Computed values

TM run on Al₂Cu₆B (space group Fm-3m, No. 225) (remark: doubtful: it includes the strain energy of another functional's geometry) finished: formation energy from the elements = 0.05 eV atom⁻¹
SCAN+rVV10 run on SnAu₂GeBr₆ (space group R-3, No. 148) (remark: doubtful: it includes the strain energy of another functional's geometry) finished: formation energy from the elements = -0.47 eV atom⁻¹
PET-OMat-S (machine-learned potential) run on Zn3WN4 (space group I-42m) finished: formation energy from the elements = -0.31 eV atom⁻¹
PBEsol run on Cd₄Mg₂SeSTe₄ (space group C2, No. 5) finished: formation energy from the elements = -0.51 eV atom⁻¹
LDA run on Ni₂TaSi₂ (space group I4/mmm, No. 139) finished: formation energy from the elements = -0.59 eV atom⁻¹
RPA@r2SCAN run on Mo₄Ta (space group R-3m, No. 166) finished: formation energy from the elements = -0.11 eV atom⁻¹
HSE06 run on RhPtSi (space group F-43m, No. 216) finished: formation energy from the elements = -1.00 eV atom⁻¹
r2SCAN run on AuMgBi (space group P3m1) finished: formation energy from the elements = -0.16 eV atom⁻¹
MACE-MPA-0 (machine-learned potential) run on Pt₃Ni₃Cr₂ (space group Fmmm, No. 69) finished: formation energy from the elements = -0.17 eV atom⁻¹
r2SCAN run on TaZrS₄ (space group Cm, No. 8) (remark: doubtful: it includes the strain energy of another functional's geometry) finished: formation energy from the elements = -1.36 eV atom⁻¹
vdW-DF2 run on BaMgAsF (space group P4/nmm) finished: formation energy from the elements = -2.35 eV atom⁻¹
r2SCAN+D3(BJ) run on VTi₃Si₄ (space group Pmmm, No. 47) finished: formation energy from the elements = -0.52 eV atom⁻¹
SevenNet-l3i5 (machine-learned potential) run on W₂HfC₃ (space group P-3m1, No. 164) finished: formation energy from the elements = -0.27 eV atom⁻¹
HSE06 run on Al₃SrSi (space group I4mm, No. 107) finished: formation energy from the elements = -0.24 eV atom⁻¹
MACE-MPA-0 (machine-learned potential) run on Au₅Os (space group Cmmm, No. 65) finished: formation energy from the elements = 0.44 eV atom⁻¹
PET-OMAD-S (machine-learned potential) run on PbSnGa₂Sr₃ (space group Imm2, No. 44) finished: formation energy from the elements = -0.58 eV atom⁻¹
HSE06 run on GaZn₂Cu (space group P6₃/mmc, No. 194) finished: formation energy from the elements = -0.03 eV atom⁻¹
PBEsol run on MoGeP (space group P4/nmm) finished: formation energy from the elements = -0.17 eV atom⁻¹
LDA run on Ga₂FeS₄ (space group C2/m, No. 12) (remark: doubtful: it includes the strain energy of another functional's geometry) finished: formation energy from the elements = -0.70 eV atom⁻¹
PBEsol run on Ba₂Zn₂SiSn (space group P-6m2, No. 187) finished: formation energy from the elements = -0.45 eV atom⁻¹
PBEsol run on NbTiSi (space group Fmmm) finished: formation energy from the elements = -0.70 eV atom⁻¹
r2SCAN run on Ag₈Cr (space group I4/mmm, No. 139) finished: formation energy from the elements = 0.07 eV atom⁻¹
TM run on AgRb₂Cl₇ (space group I4/mmm, No. 139) finished: formation energy from the elements = -1.04 eV atom⁻¹
optB88-vdW run on LiAgZnBr4 (space group I-4) finished: formation energy from the elements = -1.19 eV atom⁻¹
MS0 run on PtHf₂S₆ (space group P-3m1, No. 164) (remark: doubtful: it includes the strain energy of another functional's geometry) finished: formation energy from the elements = -1.23 eV atom⁻¹
optB88-vdW run on Y₂SbTe (space group R-3m, No. 166) finished: formation energy from the elements = -1.36 eV atom⁻¹
RPA@PBEsol run on L21 AlCo₂Ta (remark: doubtful: it includes the strain energy of another functional's geometry) finished: formation energy from the elements = -0.41 eV atom⁻¹
BEEF-vdW run on Sn₂WZrSe₄S₄ (space group P-1, No. 2) finished: formation energy from the elements = -0.60 eV atom⁻¹
LDA run on AgAl2AsSe2 (space group I-4m2) (remark: doubtful: it includes the strain energy of another functional's geometry) finished: formation energy from the elements = -0.50 eV atom⁻¹
WC run on AlCu₂Sr (space group P6₃/mmc, No. 194) finished: formation energy from the elements = -0.24 eV atom⁻¹
PBEsol run on ZnAg₂SiO₄ (space group I-4, No. 82) finished: formation energy from the elements = -1.42 eV atom⁻¹
SCAN run on AlGaIn₂Sb₃As (space group P1, No. 1) (remark: doubtful: it includes the strain energy of another functional's geometry) finished: formation energy from the elements = -0.23 eV atom⁻¹